CCSD(T)//ωB97X-D3(BJ) gives the gas-phase dissociative electron attachment e⁻ + GeMeBr3 → GeMeBr2⁻ + Br (remark: not checked against measurements) a thermochemical threshold energy at 0 K of 0.34 eV.
ωB97M-V//ωB97X-D3(BJ) gives the gas-phase dissociative ionization e⁻ + WO(OMe)2 → W(OMe)2 + O⁺ + 2 e⁻ (remark: not checked against measurements; a ground state's spin is unsure) a thermochemical threshold energy at 0 K of 21.01 eV.
r2SCAN-D4//ωB97X-D3(BJ) gives the gas-phase dissociative electron attachment e⁻ + AlF(OH)2 → AlF(OH)⁻ + OH (remark: not checked against measurements) a thermochemical threshold energy at 0 K of 3.79 eV.
PBE0-D3(BJ)//ωB97X-D3(BJ) predicts that the gas-phase ion-pair formation e⁻ + SnCl2(NHMe2) → SnCl(NHMe2)⁺ + Cl⁻ + e⁻ (remark: not checked against measurements) has a thermochemical threshold energy at 0 K of 6.62 eV.
r2SCAN-D4//ωB97X-D3(BJ) gives dissociative electron ionisation of an isolated NBr₃ molecule giving neutral NBr₂, Br⁺ and 2 outgoing electrons (remark: not checked against measurements) a thermochemical threshold energy at 0 K of 12.84 eV.
PBE0-D3(BJ)//ωB97X-D3(BJ) predicts that the gas-phase dissociative ionization e⁻ + GeF(OH)2 → Ge(OH)2⁺ + F + 2 e⁻ (remark: not checked against measurements) has a thermochemical threshold energy at 0 K of 12.69 eV.
r2SCAN-D4//ωB97X-D3(BJ) predicts that the gas-phase dissociative ionization e⁻ + ZrCpF2 → ZrF2 + Cp⁺ + 2 e⁻ (remark: not checked against measurements; a ground state's spin is unsure) has a thermochemical threshold energy at 0 K of 12.66 eV.
ωB97M-V//ωB97X-D3(BJ) gives the gas-phase dissociative electron attachment e⁻ + LaCl2(NMe2) → LaCl2 + NMe2⁻ (remark: not checked against measurements) a thermochemical threshold energy at 0 K of 3.31 eV.
PBE0-D3(BJ)//ωB97X-D3(BJ) predicts that the gas-phase dissociative ionization e⁻ + HfCl(NMe2) → HfCl⁺ + NMe2 + 2 e⁻ (remark: not checked against measurements; the spin-orbit correction may lower a closed shell slightly too much) has a thermochemical threshold energy at 0 K of 10.92 eV.
B2GP-PLYP-D3(BJ)//ωB97X-D3(BJ) gives the gas-phase dissociative ionization e⁻ + SnCl3(SMe) → SnCl2(SMe)⁺ + Cl + 2 e⁻ (remark: not checked against measurements) a thermochemical threshold energy at 0 K of 11.36 eV.
B2GP-PLYP-D3(BJ)//ωB97X-D3(BJ) gives dissociative electron attachment to gas-phase Si(SiH₃)F yielding Si(SiH₃)⁻ + F (remark: not checked against measurements) a thermochemical threshold energy at 0 K of 4.25 eV.
ωB97M-V//ωB97X-D3(BJ) gives the gas-phase dissociative electron attachment e⁻ + WEtCl5 → WEtCl4⁻ + Cl (remark: not checked against measurements; far from the other functionals) a thermochemical threshold energy at 0 K of -1.32 eV.
r2SCAN-D4//ωB97X-D3(BJ) gives the electron-induced heterolytic cleavage CFClBr₂ → CFBr₂⁺ + Cl⁻ in the gas phase (remark: not checked against measurements) a thermochemical threshold energy at 0 K of 7.48 eV.
ωB97M-V//ωB97X-D3(BJ) predicts that the gas-phase dissociative electron attachment e⁻ + CF3COOH → CF3CO⁻ + OH (parent molecule: trifluoroacetic acid) (remark: not checked against measurements) has a thermochemical threshold energy at 0 K of 3.07 eV.
CCSD(T)//ωB97X-D3(BJ) predicts that the gas-phase DEA process e⁻ + Lu(OH) → Lu + OH⁻ (remark: not checked against measurements; an atom's spin-orbit lowering may be too small) has a thermochemical threshold energy at 0 K of 4.28 eV.
CCSD(T)//ωB97X-D3(BJ) predicts that the gas-phase dissociative ionization e⁻ + InCl2Br → InClBr + Cl⁺ + 2 e⁻ (remark: not checked against measurements) has a thermochemical threshold energy at 0 K of 16.56 eV.
B2GP-PLYP-D3(BJ)//ωB97X-D3(BJ) gives the gas-phase dissociative electron attachment e⁻ + Y(SMe)3 → Y(SMe)2⁻ (rearranged) + SMe (remark: not checked against measurements) a thermochemical threshold energy at 0 K of 2.76 eV.
PBE0-D3(BJ)//ωB97X-D3(BJ) gives the gas-phase dissociative electron attachment e⁻ + SiH2F(NsBu2) → SiH2(NsBu2) + F⁻ (remark: not checked against measurements) a thermochemical threshold energy at 0 K of 3.18 eV.
B2GP-PLYP-D3(BJ)//ωB97X-D3(BJ) gives the gas-phase dissociative electron attachment e⁻ + TaEt → Ta⁻ + C2H5 (remark: not checked against measurements; an atom's spin-orbit lowering may be too small) a thermochemical threshold energy at 0 K of 2.53 eV.
CCSD(T)//ωB97X-D3(BJ) predicts that the ionizing electron–YH₂(OH) collision in the gas phase that yields the YH₂ cation, a neutral OH fragment and 2 free electrons (remark: not checked against measurements) has a thermochemical threshold energy at 0 K of 11.92 eV.
r2SCAN-D4//ωB97X-D3(BJ) gives the electron-induced heterolytic cleavage CoF₂Cl → CoFCl⁺ + F⁻ in the gas phase (remark: not checked against measurements) a thermochemical threshold energy at 0 K of 10.49 eV.
r2SCAN-D4//ωB97X-D3(BJ) gives dissociative electron ionisation of an isolated SbCl₂I molecule giving neutral SbClI, Cl⁺ and 2 outgoing electrons (remark: not checked against measurements) a thermochemical threshold energy at 0 K of 16.31 eV.
PBE0-D3(BJ)//ωB97X-D3(BJ) gives the gas-phase dissociative ionization e⁻ + TaCl3(NEtMe) → TaCl3⁺ + NEtMe + 2 e⁻ (remark: not checked against measurements) a thermochemical threshold energy at 0 K of 11.34 eV.
ωB97M-V//ωB97X-D3(BJ) gives the SnO(OH)⁺ (rearranged structure) + OH⁻ ion-pair channel of electron collisions with SnO(OH)₂ in the gas phase (remark: not checked against measurements) a thermochemical threshold energy at 0 K of 9.88 eV.